compound; space group; system; functional; result
ScRhSb; No. 216; Mössbauer hyperfine parameters of 121Sb; r2SCAN meta-GGA; "δ(Sb) relative to InSb 2.05 mm/s; Sb quadrupole coupling constant 0.00 mm/s"
CoSbS; No. 198; Mössbauer hyperfine parameters of 121Sb; r2SCAN meta-GGA; "δ(Sb) relative to InSb -0.96 mm/s; Sb quadrupole coupling constant -18.10 mm/s; EFG tensor eigenvalue Vzz for Sb 41.3 ×10²¹ V/m²; EFG asymmetry parameter η at the Sb site 0.00"
Dy5Au2Sb; No. 140; Mössbauer hyperfine parameters of 121Sb; r2SCAN meta-GGA; "δ(Sb) relative to InSb 1.71 mm/s; Sb quadrupole coupling constant 2.37 mm/s; EFG tensor eigenvalue Vzz for Sb -5.40 ×10²¹ V/m²; EFG asymmetry parameter η at the Sb site 0.00"
Na4SbI; No. 141; Mössbauer hyperfine parameters of 121Sb; r2SCAN+rVV10; "δ(Sb) relative to InSb 1.39 mm/s; Sb quadrupole coupling constant 1.22 mm/s; EFG tensor eigenvalue Vzz for Sb -2.79 ×10²¹ V/m²; EFG asymmetry parameter η at the Sb site 0.00"
BaMg2Sb2; P-3m1; 121Sb Mössbauer spectrum; r2SCAN+rVV10; "δ(Sb) relative to InSb 1.44 mm/s; Sb quadrupole coupling constant 0.39 mm/s; EFG tensor eigenvalue Vzz for Sb -0.89 ×10²¹ V/m²; EFG asymmetry parameter η at the Sb site 0.00"
Cs5PtSb2; No. 166; Mössbauer hyperfine parameters of 121Sb; r2SCAN+rVV10; "δ(Sb) relative to InSb 0.79 mm/s; Sb quadrupole coupling constant 2.99 mm/s; EFG tensor eigenvalue Vzz for Sb -6.81 ×10²¹ V/m²; EFG asymmetry parameter η at the Sb site 0.00"
Fe2SbS3; No. 6; Mössbauer hyperfine parameters of 121Sb; r2SCAN meta-GGA; "δ(Sb) relative to InSb -1.39 mm/s; Sb quadrupole coupling constant 13.07 mm/s; EFG tensor eigenvalue Vzz for Sb -29.8 ×10²¹ V/m²; EFG asymmetry parameter η at the Sb site 0.90"
La3SbO3; No. 12; Mössbauer hyperfine parameters of 121Sb; r2SCAN meta-GGA; "δ(Sb) relative to InSb 1.25 mm/s; Sb quadrupole coupling constant -1.62 mm/s; EFG tensor eigenvalue Vzz for Sb 3.70 ×10²¹ V/m²; EFG asymmetry parameter η at the Sb site 0.28"
SbI3Br2Cl6; No. 2; Mössbauer hyperfine parameters of 121Sb; r2SCAN+rVV10; "δ(Sb) relative to InSb 4.42 mm/s; Sb quadrupole coupling constant -3.34 mm/s; EFG tensor eigenvalue Vzz for Sb 7.62 ×10²¹ V/m²; EFG asymmetry parameter η at the Sb site 0.85"
AgSbF6; Ia-3; 121Sb Mössbauer spectrum; r2SCAN meta-GGA; "δ(Sb) relative to InSb 9.72 mm/s; Sb quadrupole coupling constant 0.28 mm/s; EFG tensor eigenvalue Vzz for Sb -0.64 ×10²¹ V/m²; EFG asymmetry parameter η at the Sb site 0.00"
Ba4GaSb; Pnma; 121Sb Mössbauer spectrum; r2SCAN meta-GGA; "δ(Sb) relative to InSb 1.13 mm/s; Sb quadrupole coupling constant -2.76 mm/s; EFG tensor eigenvalue Vzz for Sb 6.30 ×10²¹ V/m²; EFG asymmetry parameter η at the Sb site 0.37"
ZnSb; No. 14; Mössbauer hyperfine parameters of 121Sb; r2SCAN+rVV10; "δ(Sb) relative to InSb 0.07 mm/s; Sb quadrupole coupling constant -12.38 mm/s; EFG tensor eigenvalue Vzz for Sb 28.2 ×10²¹ V/m²; EFG asymmetry parameter η at the Sb site 0.58"
Zn3InSb3; R-3; 121Sb Mössbauer spectrum; r2SCAN+rVV10; "δ(Sb) relative to InSb -0.40 mm/s; Sb quadrupole coupling constant 1.16 mm/s; EFG tensor eigenvalue Vzz for Sb -2.65 ×10²¹ V/m²; EFG asymmetry parameter η at the Sb site 0.81"
Nb2Co2InSb; I-42d; 121Sb Mössbauer spectrum; r2SCAN meta-GGA; "δ(Sb) relative to InSb 3.16 mm/s; Sb quadrupole coupling constant -0.48 mm/s; EFG tensor eigenvalue Vzz for Sb 1.10 ×10²¹ V/m²; EFG asymmetry parameter η at the Sb site 0.00"
ZrTiSbAs; P63mc; 121Sb Mössbauer spectrum; r2SCAN meta-GGA; "δ(Sb) relative to InSb 1.22 mm/s; Sb quadrupole coupling constant 2.13 mm/s; EFG tensor eigenvalue Vzz for Sb -4.85 ×10²¹ V/m²; EFG asymmetry parameter η at the Sb site 0.00"
Sc3Sb2Se; No. 71; Mössbauer hyperfine parameters of 121Sb; r2SCAN meta-GGA; "δ(Sb) relative to InSb 1.48 mm/s; Sb quadrupole coupling constant 0.15 mm/s; EFG tensor eigenvalue Vzz for Sb -0.35 ×10²¹ V/m²; EFG asymmetry parameter η at the Sb site 0.57"